bare Mo(110), surface Mo atom (bonded to 10 Mo, and to 2 C of the adsorbate; 0.2 Å above the adsorbate-free surface's top heavy atom; one of 2 alike) beside intact adsorbed MgCp2, coverage 0.89 per nm² by r2SCAN ΔSCF on r2SCAN+rVV10 geometries (remark: its lab check passed, but had no case like this; partly dissociated, with a bond stretched by over 18%) → BE(Mo 3d5/2) relative to the Fermi edge with single-line experimental calibration 227.83 eV, ΔBE(Mo 3d5/2) vs. the substrate peak -0.06 eV, initial-state part of BE(Mo 3d5/2) − BE(substrate Mo 3d5/2) 0.08 eV, final-state term of ΔE_B(Mo 3d5/2) relative to the substrate peak -0.14 eV